BaTi2O5 (C2), Ba migration by the vacancy mechanism, charge: 2, path: the easiest by HSE06 on a learned potential's paths -> migration energy ΔEm 2.61 eV
bixbyite Sc2O3 (No. 206), Va_O-mediated C_O diffusion, neutral charge state by DFT (r2SCAN) -> Em (3D) 2.47 eV, highest saddle-point energy for solute jumps 2.34 eV
zinc-blende ZnS, migration of the vanadium interstitial, 2+ charge state, unpaired electrons: 3 by DFT (r2SCAN) (remark: By the program's test, r2SCAN's top is a crossing of two electronic states, and not a smooth saddle; this method missed its lab check) -> Em (3D) 1.64 eV
AuBaAs (No. 194), migration of the As interstitial, path: the easiest by r2SCAN+rVV10 on a learned potential's paths -> migration energy ΔEm 0.36 eV
rutile SnO2, migration of the Li interstitial, 1+ charge state by RPA+ on HSE06's orbitals (remark: this method missed its lab check) -> migration barrier along [0 0 1] 0.13 eV
zircon-type ZrSiO4, migration of the H interstitial, 1- charge state by RPA+ on r2SCAN's orbitals (remark: this method missed its lab check) -> Em (3D) 0.30 eV
zinc-blende GaP, migration of the Cr interstitial, 1+ charge state, unpaired electrons: 5 by DFT (r2SCAN) -> Em (3D) 0.74 eV
θ-Al2O3, migration of the Li interstitial, 1+ charge state by CCSD(T) embedded in RPA+ (remark: this method missed its lab check) -> migration barrier along [0 1 0] 0.39 eV